Compound, Space group, Case, Functional, Remark, Result
M'-type gadolinium orthotantalate, -, -2% biaxial strain in the (001) plane, PBEsol+SOC, -, maximum site-projected spin moment 6.740 Bohr magnetons; maximum magnitude of the site-projected orbital moment 0.014 Bohr magnetons
Cd1 O1 Sc2, R3m, -, MACE-MPA-0 (machine-learned potential), -, average volume per atom 17.0 Å³/atom
K2V2Br5Cl, Amm2, -, vdW-DF2, not the ground state, ΔHf -1.53 eV atom⁻¹
Co2 Mg1 N1 Ni1, P4/mmm, -, WC, -, net spin moment 0.42 μ_B/atom
B1 Li2, R-3m, on the lattice of Mg2B, HSE06 hybrid DFT, -, calculated electronic band gap 0.00 eV
CsBC, P-6m2, -, PBEsol+D3(BJ), -, average volume per atom 14.2 Å³/atom
C2 Nb1 Ti1, P-6m2, -, r2SCAN meta-GGA, -, lowest zone-center optical phonon frequency (negative if imaginary) 281.5 cm-1; phonon-limited basal-plane resistivity at room temperature 34.46 micro-ohm cm; phonon-limited resistivity along the c axis at room temperature 7.985 micro-ohm cm; electron-phonon coupling parameter 0.470; electronic MFP λe (T = 300 K) 8.684 nm
Ba1 Ni1 Pt2, R-3m, on the lattice of BaIr2Ni, r2SCAN meta-GGA, -, calculated electronic band gap 0.00 eV